{"compound": "diffusion of the pair of substitutional S and a vacancy on Si sites along the coincidence interface of Si-terminated CoSi2(111) with Si-terminated 3C-SiC(111)", "system": "matched at 9:13 surface cells, rotated by 13.9°, SiC strained by 1.5% and 1.5%", "method": "RPBE", "remark": "the same calculation in r2SCAN missed its lab check; an idealized interface", "defect segregation energy with respect to bulk CoSi2 (negative = bound) [eV]": -1.50}
{"compound": "diffusion of the pair of substitutional Cl and a vacancy on Si sites along the Σ11 (113)[1-10] symmetric tilt grain boundary in fluorite CoSi2", "method": "RPBE", "remark": "not checked against measurements", "defect segregation energy with respect to bulk CoSi2 (negative = bound) [eV]": -2.07}